formula & space group & system & theory & result \\
\hline
Na3AlTe3 & C2/c & Sb on Te's site & r2SCAN+rVV10, against HSE06's band edges & donor ionization energy 2.15 eV; acceptor transition level of the dopant relative to the valence-band maximum 1.13 eV; depth ΔE of the deepest defect level from the closer of E_c and E_v 1.13 eV \\
tetragonal ordered Cd0.5Zn0.5Te & I-42d, #122 & H at an interstitial site (H_i) & r2SCAN, against HSE06's band edges & donor ionization energy 0.72 eV; acceptor level of interstitial hydrogen above the valence-band maximum 1.09 eV; depth ΔE of the deepest defect level from the closer of E_c and E_v 0.72 eV \\
2H-YCuO2 & - & H at an interstitial site (H_i) & r2SCAN, against HSE06's band edges & donor ionization energy 2.65 eV; acceptor level of interstitial hydrogen above the valence-band maximum 2.19 eV; depth ΔE of the deepest defect level from the closer of E_c and E_v 1.75 eV \\
tetragonal Th5O6Se4 & I4/mmm, #139 & La substitutional on Th (La_Th) & r2SCAN, against HSE06's band edges & donor ionization energy 1.77 eV \\
orthorhombic Li2SiTe3 & Cmc21, #36 & Sb substitutional on Te (Sb_Te) & r2SCAN+rVV10, against HSE06's band edges & donor ionization energy 1.77 eV; dopant acceptor level above the valence band maximum 0.96 eV; depth ΔE of the deepest defect level from the closer of E_c and E_v 0.96 eV \\
SrPdCl4 & I4/mcm & Na on Sr's site & r2SCAN, against HSE06's band edges & donor ionization energy 2.52 eV; dopant acceptor level above the valence band maximum 0.66 eV; depth ΔE of the deepest defect level from the closer of E_c and E_v 0.66 eV \\
tetragonal RbGaO2 & I-42d, #122 & N substitutional on O (N_O) & r2SCAN, against HSE06's band edges & donor ionization energy 3.56 eV; dopant acceptor level above the valence band maximum 2.94 eV; depth ΔE of the deepest defect level from the closer of E_c and E_v 1.90 eV \\
trigonal YAgTe2 & P3m1, #156 & Ag vacancy (V_Ag) & r2SCAN, against HSE06's band edges & donor ionization energy 1.78 eV \\
Pb2InBr5 & I4/mcm & interstitial H & r2SCAN+rVV10, against HSE06's band edges & donor ionization energy 1.39 eV; acceptor level of interstitial hydrogen above the valence-band maximum 1.88 eV; depth ΔE of the deepest defect level from the closer of E_c and E_v 1.39 eV \\
rhombohedral NaYS2 & R-3m, #166 & P substitutional on S (P_S) & r2SCAN, against HSE06's band edges & donor ionization energy 2.66 eV; acceptor energy level E_A measured from the top of the valence band 1.30 eV; depth ΔE of the deepest defect level from the closer of E_c and E_v 1.30 eV \\
monoclinic Ag2Re3Se6 & C2/c, #15 & H at an interstitial site (H_i) & r2SCAN, against HSE06's band edges & donor ionization energy 1.15 eV; acceptor energy level E_A measured from the top of the valence band 0.88 eV; depth ΔE of the deepest defect level from the closer of E_c and E_v 0.88 eV \\
trigonal Li2MgS2 & P-3m1, #164 & Li antisite on the Mg site (Li_Mg) & r2SCAN+rVV10, against HSE06's band edges & donor ionization energy 4.64 eV; acceptor energy level E_A measured from the top of the valence band 0.47 eV; depth ΔE of the deepest defect level from the closer of E_c and E_v 0.47 eV \\
orthorhombic Li4SnSe4 & Pnma, #62 & As substitutional on Se (As_Se) & r2SCAN+rVV10, against HSE06's band edges & donor ionization energy 1.49 eV; acceptor transition level of the dopant relative to the valence-band maximum 1.28 eV; depth ΔE of the deepest defect level from the closer of E_c and E_v 1.28 eV \\
SrSn3S4 & Cm & interstitial H & r2SCAN+rVV10, against HSE06's band edges & donor ionization energy 0.79 eV; acceptor level of interstitial hydrogen above the valence-band maximum 0.92 eV; depth ΔE of the deepest defect level from the closer of E_c and E_v 0.79 eV \\
tetragonal CuAlTe2 & I-42d, #122 & Sb substitutional on Te (Sb_Te) & r2SCAN+rVV10, against HSE06's band edges & donor ionization energy 2.26 eV; dopant acceptor level above the valence band maximum 0.19 eV; depth ΔE of the deepest defect level from the closer of E_c and E_v 0.19 eV \\
orthorhombic SrLuCuSe3 & Cmcm, #63 & H at an interstitial site (H_i) & r2SCAN+rVV10, against HSE06's band edges & donor ionization energy 0.75 eV; acceptor energy level E_A measured from the top of the valence band 1.15 eV; depth ΔE of the deepest defect level from the closer of E_c and E_v 0.75 eV \\